DFT results

O/Pd(111) with 3.8 O atoms nm⁻² adsorbed on the originally clean surface, cell area 0.79 nm² by r²SCAN+rVV10 (remark: its electronic state is in doubt; r2SCAN+rVV10's magnetism here may be an artefact; this method missed its lab check on level shifts) → WF 5.83 eV, work function change relative to the unmodified surface 0.58 eV